{"formula": "PbTiO3 with the perovskite structure", "case": "(110)-oriented film under +2% epitaxial strain, P1 symmetry, pseudocubic axes a ≤ b, monodomain at 0 K and fixed strain", "xc": "LDA", "remark": "the same calculation in r2SCAN+rVV10 missed its lab check; the cell is polar, so this may be a frozen ferroelectric's response; one mode may be slightly unstable; r2SCAN+rVV10 missed a lab check of how strain shifts anatase's soft mode", "change in out-of-plane polarization from 0 to 1 MV/cm, for the softer sign of the field [μC/cm²]": 13.11, "out-of-plane energy storage density at 1 MV/cm (softer polarity) [J/cm³]": 6.57}